We ran r2SCAN+rVV10 on KIn2Ga2 [I4/mmm] and found that its share of the equilibrium shape on {001} is 2.8 %. We ran r2SCAN on Y2PSe [I41/amd] and found that its share of the equilibrium shape on {001} is 30.2 %. We ran r2SCAN+rVV10 on chalcopyrite CdGeP2 [I-42d] and found that its share of the equilibrium shape on {001} is 0.4 %. We ran r2SCAN on Gd2O2Te [I4/mmm] (face: (0 0 1)) and found that its share of the equilibrium shape on {001} is 11 %. When Li2HgSiSe4 [I-42m] (face: (0 0 1)) is calculated with r2SCAN (remark: with most of the surface rearranged), the share of the equilibrium shape on {001} is 1.9 %. When VPt8 [I4/mmm] is calculated with r2SCAN+rVV10, the share of the equilibrium shape on {001} is 6.4 %. We ran r2SCAN on AcIr2In2 [P4/nmm] and found that its share of the equilibrium shape on {001} is 5.1 %. When Co8Pt [I4/mmm] (face: (0 0 1)) is calculated with r2SCAN, the share of the equilibrium shape on {001} is 5 %. When gamma-TiCu [P4/nmm] is calculated with r2SCAN, the share of the equilibrium shape on {001} is 11.6 %. We ran r2SCAN on ZrS [P4/nmm] and found that its share of the equilibrium shape on {001} is 50.3 %. We ran r2SCAN on Y4HfN4 [I4/m] and found that its share of the equilibrium shape on {001} is 18.6 %. We ran r2SCAN+rVV10 on PrScSi [I4/mmm] and found that its share of the equilibrium shape on {001} is 31.2 %. When Pd2Cu2H [P4/mmm] is calculated with r2SCAN (remark: with most of the surface rearranged), the share of the equilibrium shape on {001} is 0.4 %. We ran r2SCAN on Zr2N [P42/mnm] and found that its share of the equilibrium shape on {001} is 1.6 %. When URuSb2 [P4/nmm] is calculated with r2SCAN+rVV10, the share of the equilibrium shape on {001} is 6.7 %. When chalcopyrite ZnSnAs2 [I-42d] is calculated with r2SCAN+rVV10, the share of the equilibrium shape on {001} is 3.1 %.